PBE gives Se_{S}^0 in a sheet of Ga2SeS (48-atom supercell) an E_vac − E_VBM of 5.49 eV.
PBE0@PBE gives a sheet of SnBiSbS4 (R3m) (1 layer) (remark: doubtful) an E_vac − E_VBM of 6.40 eV.
PBE gives the (100) surface plane of Bi2O2Te (I4/mmm) (film 7.9 angstroms in thickness) an E_vac − E_VBM of 4.06 eV.
PBE+D3(BJ) predicts that a sheet of Pd3P2S8 (P-3m1) (2 layers) has an E_vac − E_VBM of 6.25 eV.
vdW-DF predicts that the (11-20) surface plane of Ga2PSb (R3m) (film 4.1 angstroms in thickness) has an E_vac − E_VBM of 5.12 eV.
PBE predicts that the (10-10) surface of NaBaP (P-62m) (6.8 Å film) has an E_vac − E_VBM of 2.60 eV.
PBE+D3 predicts that a sheet of Ga8Se7S has an E_vac − E_VBM of 5.86 eV.
LDA predicts that a 2D sheet of In3GaSe3S (Cm) (1-layer) (remark: doubtful) has an E_vac − E_VBM of 5.95 eV.
PBEsol predicts that the (11-20) surface of Si3GeSn2 (P3m1) (8.2 Å film, hydrogen-capped) has an E_vac − E_VBM of 4.52 eV.
PBEsol predicts that the (001) surface plane of Ge (slab thickness 21.3 Å, H-passivated) has an E_vac − E_VBM of 4.39 eV.
LDA predicts that the (100) surface plane of monoclinic Ga2O3 (film 6.0 angstroms in thickness) has an E_vac − E_VBM of 7.41 eV.
HSEsol gives a sheet of TiAsCl (P3m1) (1 layer) (remark: doubtful) an E_vac − E_VBM of 5.41 eV.
HSE06@PBE gives the (010) surface plane of InGaAl2P4 (Cm) (film 4.0 angstroms in thickness) an E_vac − E_VBM of 6.25 eV.
LDA gives a 2D sheet of HfPt3S3Se5 (Pm) (2-layer) (remark: doubtful) an E_vac − E_VBM of 5.54 eV.
r2SCAN predicts that a (11-20) slab of CdZn3S4 (thickness t ≈ 8 Å (ordered-cell indices), O substitution at the outermost S sites) has an E_vac − E_VBM of 6.19 eV.
r2SCAN predicts that the (100) surface plane of Ta2O5 (Cmmm) (film 9.7 angstroms in thickness) has an E_vac − E_VBM of 6.39 eV.